DFT results

| Formula | Symmetry | Functional | Atomic volume [Å3/atom] |
|---|---|---|---|
| TaIr₂In | P4/mmm | GGA-PBEsol | 16.4 |